formula; symmetry; case; theory; remark; result
Mo/Co(2 ML)/Cu(111) (single adatom, pseudomorphic film); -; -; transition-state theory on PBEsol; "not checked against measurements; the added element's arrangement is assumed"; "rate per path of hopping in the easiest direction (25 °C) 260000 s⁻¹; rate per path of hopping in the easiest direction (100 °C) 7.2e+06 s⁻¹; rate per path of hopping in the easiest direction (250 °C) 3.1e+08 s⁻¹; rate per path of hopping in the easiest direction (400 °C) 2.5e+09 s⁻¹"
baddeleyite-type HfO₂; -; Cd at the Hf position, net spin 1 μB at charge +1 and 0 μB at charge 0; HISS; "the same atoms are lower as another defect; the host also self-traps holes; such values missed their lab check"; vertical photoionization energy (hole release from charge +1) 2.59 eV
c(4×4)β reconstruction of clean GaAs(001); -; reaction H2(g) → H* + H* (dissociative adsorption) at the two atoms of one dimer (bare As and bare As), the dimer is the middle one of its block, 1.28 nm² cell; r²SCAN+rVV10; "this method missed its lab check on barriers; other bonds change too"; reverse barrier 0.93 eV
β-Si3N4; P63/m; interstitial Ta, in its lowest form at each charge; DD-r²SCAN; not checked against measurements; "relaxation volume (charge +2, Fermi level at the valence band top) 3.9 Å³; relaxation volume (charge +2, Fermi level at the conduction band bottom) 8.4 Å³"
reaction CH₂CHCH* → CHCHCH* + H* on TiN(100); -; -; non-spin-polarized r²SCAN+rVV10//rev-vdW-DF2 in VASP; "the same calculation in rev-vdW-DF2 missed its lab check; these minima needn't be the lowest"; "forward barrier from the local minimum just before the transition state 0.930 eV; reverse barrier from the local minimum just after the transition state 0.170 eV"
the reaction CO2* → CO* + O* on N-terminated ε-TaN(10-11); -; -; rev-vdW-DF2; not checked against measurements; reaction energy (each species adsorbed separately) -0.91 eV
HCOOH(ad) → CHOH(ad) + O(ad) on EtCp/Ru(0001) (EtCp precoverage 1.3 × 10¹⁴ cm⁻²); -; 1.59 nm² cell; harmonic transition-state theory on RPBE//rev-vdW-DF2; an adsorbed state may be short-lived; log10 of the backward rate constant in s⁻¹ (300 °C, per site at unit coverages) 3.5
BCl₂(a) → BCl(a) + Cl(a) on the Mo(111) facet; -; -; harmonic transition-state theory on r²SCAN+rVV10//rev-vdW-DF2; the same calculation in rev-vdW-DF2 missed its lab check on barriers; "log10 of the forward rate constant in s⁻¹ (200 °C) 11.8; log10 of the forward rate constant in s⁻¹ (300 °C) 11.9; log10 of the forward rate constant in s⁻¹ (400 °C) 12.1; log10 of the backward rate constant in s⁻¹ (300 °C, per site at unit coverages) -2.1"
CuAu-I ordered InGaAs₂; P4̄m2; In-site vacancy adjacent to an As-site vacancy, In and Ga in alternate (001) planes (the real alloy is mostly random), charge 0, atom: As with 2 Ga at 2.44 to 2.46 Å and 1 In at 2.60 Å, 2.2 Å from the defect; PBEsol ΔSCF on r²SCAN geometries; "such values missed their lab check; one k-point can split like atoms by about 0.3 eV"; core-level As 3d binding-energy shift (relative to the perfect crystal) -0.54 eV
a stack of amorphous Al2O3 on amorphous SiO2; -; interface 2; TASK; "one small model of the interface; the same calculation in HSE06 missed its lab check"; "valence band offset (VBM of amorphous Al2O3 less that of amorphous SiO2) 0.61 eV; conduction band offset (CBM of amorphous SiO2 less that of amorphous Al2O3) 1.77 eV"
antipolar Pbca phase of ZrO₂ with Nd substituted on 6.25% of the cation sites and 1.56% of the O sites vacant for charge compensation; -; stress-free, one quasi-random Zr30Nd2O63 cell; r²SCAN+rVV10; -; "mean Bader charge of Nd 2.20 e; mean Bader charge of Zr 2.69 e; mean Bader charge of O -1.35 e"
orthorhombic YRhGa; Pnma; r2SCAN structure, axes b < a < c; hybrid DFT (HSE06); -; "ballistic conductance per area (across the (001) plane) 0.224 ×10¹⁵ S/m²; ballistic conductance per area (across the (100) plane) 0.455 ×10¹⁵ S/m²; ballistic conductance per area (across the (010) plane) 0.628 ×10¹⁵ S/m²; ballistic conductance per area (across the (110) plane) 0.624 ×10¹⁵ S/m²; ballistic conductance per area (across the (101) plane) 0.376 ×10¹⁵ S/m²; ballistic conductance per area (across the (011) plane) 0.561 ×10¹⁵ S/m²"
dissociative electron capture by gaseous SiH(OH)₂ to give Si(OH)₂ + H⁻; -; -; CCSD(T)//ωB97X-D3(BJ); not checked against measurements; thermochemical threshold energy at 0 K 0.98 eV
reaction Co(CH3CH(CH3)NCHCNCH(CH3)CH3)(iPr-dad)* → Co(iPr-dad)* + CH3CH(CH3)NCHCNCH(CH3)CH3* on Si-terminated CoSi2(111); -; iPr-dad: 1,4-diisopropyl-1,4-diazabutadiene; optB88-vdW//rev-vdW-DF2; "this method puts whole depositions too far uphill; close to its periodic image, so may depend on the cell's size"; reaction energy (each species adsorbed separately) -0.79 eV
tungstenite (WS₂); P6₃/mmc; S-site vacancy adjacent to C at the S position, 2H polytype, at the measured lattice, charge 0, atom: W with 1 C at 1.97 Å and 4 S at 2.37 to 2.39 Å, 2.0 Å from the defect; r²SCAN ΔSCF; such values missed their lab check, which had only other elements; "core-level W 4f binding-energy shift (relative to the perfect crystal) -0.16 eV; initial-state part of the W 4f shift (relative to the perfect crystal) -0.11 eV; final-state (screening) part of the W 4f shift (relative to the perfect crystal) -0.05 eV"
Si(100)-(2×1), with one F on each dimer atom; -; etch step (*Si)2(*SiF)SiF + MeOH(g) → (*Si)2(*SiF)Si(OCH3) + HF(g) (MeOH replacing F), 1.18 nm² cell; HSE06-D3(BJ)//r²SCAN+rVV10; not checked against measurements; "adsorption energy before reaction (negative if bound) -0.47 eV; reaction energy (from the separated reactants to the separated products) 0.10 eV; reaction energy (from the separated reactants to the adsorbed products, before desorption) -0.40 eV; desorption energy of the gaseous product 0.50 eV"
AlHMe2 adsorbed on fluorinated α-Al2O3(0001), with 15.3 bridging F per nm²; -; coverage 0.73 per nm², intact; r²SCAN+rVV10; -; shortest nonbonded distance from adsorbate Al to surface F 2.55 Å
amorphous 4:2:3 indium-gallium-zinc oxide; -; Ga atom (bonded to 4 O at 1.83 to 1.89 Å), defect-free, quenched sample 2; HSE06 on r²SCAN geometries; "such values missed their lab check; a learned potential made the glass"; quadrupole coupling C_Q of ⁷¹Ga -16.1 MHz
fluorinated bixbyite In2O3(111), with 10.1 F per nm²; -; "surface F atom (bonded to In; level with the surface's top heavy atom)"; r²SCAN on r²SCAN+rVV10 geometries; one of several forms of this termination; "Bader charge of F (ground state) -0.72 e; Bader charge of F (with the core hole, counting its charge) 0.02 e"
scandium–tin neutral-atom pair in isolation; -; lowest electronic state found, head-on collision, by centre-of-mass energy; scalar-relativistic r²SCAN; not checked against measurements; "distance of closest approach (at 1 eV) 2.029 Å; distance of closest approach (at 3 eV) 1.901 Å; distance of closest approach (at 10 eV) 1.679 Å; distance of closest approach (at 30 eV) 1.425 Å; distance of closest approach (at 100 eV) 1.120 Å; distance of closest approach (at 300 eV) 0.845 Å"
the reaction CCC* → C2* + C* on Si-terminated C54-TiSi2(111); -; -; harmonic transition-state theory on r²SCAN+rVV10//rev-vdW-DF2; "the same calculation in rev-vdW-DF2 missed its lab check on barriers; the surface itself rearranges"; "log10 of the forward rate constant in s⁻¹ (200 °C) 0.1; log10 of the forward rate constant in s⁻¹ (300 °C) 2.5; log10 of the forward rate constant in s⁻¹ (400 °C) 4.1; log10 of the backward rate constant in s⁻¹ (300 °C, per site at unit coverages) 3.0"
monoclinic HfZrO₄; Pc; La at the Zr position, polar orthorhombic phase, Hf and Zr in alternate (001) planes, charge +2, spin 3/2, about C1 symmetry, nucleus: O with 1 O at 2.09 Å, 2 Zr at 2.20 to 2.27 Å and 2 Hf at 2.21 to 2.32 Å, 6.37 Å from the atom with the most spin; DD-PBE0 on HSE06 geometries; "a lower, rearranged state exists; the ground state is unsure; the defect's images may have set the spin's place"; "isotropic ¹⁷O hyperfine coupling a -21.8 MHz; axial ¹⁷O hyperfine coupling b (A∥ = a + 2b) -21.4 MHz; quadrupole coupling eQVzz/h of ¹⁷O -6.30 MHz; net spin on the atom (in its Voronoi cell) 0.393 electrons"
host O atom near the interface of a-HfO₂ on a-InGa₃Zn₂O₈; -; 5.8 Å into the amorphous HfO2 from interface 1, total charge +1, reaction: O-H → H on another O, sought towards the channel's middle; r²SCAN + transition-state theory with a kT/h prefactor; "one path at one site in one model; not checked against measurements"; "log10 of the zero-point-corrected reverse rate per second (at 125 °C) 10.1; log10 of the zero-point-corrected reverse rate per second (at 400 °C) 11.5"
gas-phase dissociative electron attachment e⁻ + Hf(NEtMe)3 → Hf(NEtMe)2 + NEtMe⁻; -; -; B2GP-PLYP-D3(BJ)//ωB97X-D3(BJ); not checked against measurements; thermochemical threshold energy at 0 K 3.31 eV
clean InP(110) surface; -; reaction Al (adatom) + In (top layer) → Al (top layer) + In (adatom) (incorporation of an adatom), 1.47 nm² cell; HSE06-D3(BJ)//r²SCAN+rVV10; its k-points omit Γ, so the gap may be too wide; "calculated gap of the thin slab with its surface states (with Al as an adatom) 0.98 eV; highest occupied level of the slab (with Al as an adatom, relative to vacuum) -4.73 eV; lowest unoccupied level of the slab (with Al as an adatom, relative to vacuum) -3.75 eV; calculated gap of the thin slab with its surface states (with Al in the top layer, and the In atom that it displaced as an adatom nearby) 0.92 eV; highest occupied level of the slab (with Al in the top layer, and the In atom that it displaced as an adatom nearby, relative to vacuum) -4.42 eV; lowest unoccupied level of the slab (with Al in the top layer, and the In atom that it displaced as an adatom nearby, relative to vacuum) -3.50 eV"
the gas-phase reaction AgCl → Ag + Cl; -; -; CCSD(T)//PBE0-D3(BJ); -; bond dissociation enthalpy at 298 K 303.4 kJ/mol
rock salt ZnO with Na on 4.17% of the cation sites and Sc on 4.17% of the cation sites; -; stress-free, one quasi-random Zn44Na2Sc2O48 cell; r²SCAN+rVV10; not checked against measurements; lattice constant a 4.272 Å
amorphous InGaO_x (In/Ga = 3/1); -; "In atom (neighbours O at 2.06, 2.08, 2.08 and 2.17 Å; nearest metal Ga at 3.15 Å; 2.14 Å from the defect) with the most spin in its sphere at an O vacancy (charge +1; the missing O was bonded to 3 In; nearest metals In at 2.1 Å, In at 2.3 Å, In at 2.4 Å, In at 2.8 Å and Ga at 3.7 Å)"; LAK on r²SCAN geometries; "not checked against measurements; a learned potential made the glass; it may ionize in a larger cell; the isotropic part lacks core polarization; this form is never the stable one in HSE06"; "isotropic ¹¹⁵In hyperfine coupling 1227 MHz; principal ¹¹⁵In hyperfine value (smallest in size) 1182 MHz; principal ¹¹⁵In hyperfine value (middle in size) 1183 MHz; principal ¹¹⁵In hyperfine value (largest in size) 1317 MHz"
gas-phase dissociative ionization e⁻ + AlH2(nBu) → AlH(nBu) + H⁺ + 2 e⁻; -; -; B2GP-PLYP-D3(BJ)//ωB97X-D3(BJ); not checked against measurements; thermochemical threshold energy at 0 K 17.10 eV
polar orthorhombic (Pca21) ZrO2 with N on 3.12% of the anion sites and compensating vacancies on 1.56% of the O sites; -; (001) film at -2% biaxial strain, Zr32O61N2 cell, single domain, axis 1 the long one and 3 along the polarization as counted from fluorite; DFT (LDA); not checked against measurements; "piezoelectric constant e31 -0.25 C/m²; piezoelectric constant e32 -1.71 C/m²; piezoelectric constant e15 0.06 C/m²; piezoelectric constant e24 0.90 C/m²"
amorphous InGaO_x (In/Ga = 1/5); -; "O atom (neighbours Ga at 1.89 Å (which has 4 O), Ga at 2.02 Å (4 O), Ga at 2.10 Å (6 O), In at 2.26 Å (5 O); 2.62 Å from the defect) at an O vacancy (charge +1; the missing O was bonded to 1 In and 2 Ga; nearest metals Ga at 1.9 Å, In at 2.2 Å, Ga at 2.4 Å, Ga at 3.4 Å and Ga at 3.7 Å)"; DFT (r2SCAN); "not checked against measurements; a learned potential made the glass; this form is never the stable one in HSE06"; "isotropic ¹⁷O hyperfine coupling -109 MHz; principal ¹⁷O hyperfine value (smallest in size) -93.0 MHz; principal ¹⁷O hyperfine value (middle in size) -94.0 MHz; principal ¹⁷O hyperfine value (largest in size) -139 MHz"
gas-phase dissociative electron attachment e⁻ + TMCTS → C4H15O4Si4 (SMILES C[Si]1O[SiH](C)O[SiH](C)O[SiH](C)O1) + H⁻; -; parent molecule: 2,4,6,8-tetramethylcyclotetrasiloxane; ωB97M-V//ωB97X-D3(BJ); not checked against measurements; thermochemical threshold energy at 0 K 3.33 eV